| Formula | Space group | Method | Shear modulus μ [GPa] | Tensile modulus [GPa] |
|---|---|---|---|---|
| Sc7PtSb3Te3 | R3 | r²SCAN | 37 | 94 |
| TlHf2GeTe2 | P6_3/mmc, no. 194 | r2SCAN+rVV10 | 32 | 81 |
| NaMo2O5 | P-1 | r²SCAN | 64 | 163 |
| ScTi3Ni3Pt9 | C2/m | r²SCAN | 104 | 271 |
| Ca3GeSe2S2 | Pmn2_1, no. 31 | r2SCAN+rVV10 | 37 | 92 |
| SrGa2Si2O8 feldspar | - | r²SCAN | 28 | 76 |
| potassium indium selenide (KInSe2) | I4/mcm, no. 140 | r²SCAN | 15 | 37 |
| ZnV2TeO8 | P2_1/c, no. 14 | r2SCAN+U | 19 | 50 |
| Bi10As14O35 | P1 | r²SCAN | 19 | 45 |
| SrTaO3 | I4/mcm | r²SCAN | 83 | 218 |
| yttrium aluminum oxide (YAlO3) | P6_3cm, no. 185 | r²SCAN | 93 | 238 |
| yttrium copper oxide (YCu3O4) | Pm-3n, no. 223 | r²SCAN | 52 | 143 |
| MgHg2Cd8ReS12 | P1, no. 1 | r2SCAN+rVV10 | 13 | 37 |
| titanium molybdenum nitride (TiMo3N3) | Pm-3m, no. 221 | r²SCAN | 167 | 428 |
| NiCr2O7 | Cmcm | r2SCAN+U+rVV10 | 17 | 40 |
| Fe14CoGa | Cmmm | r²SCAN | 79 | 206 |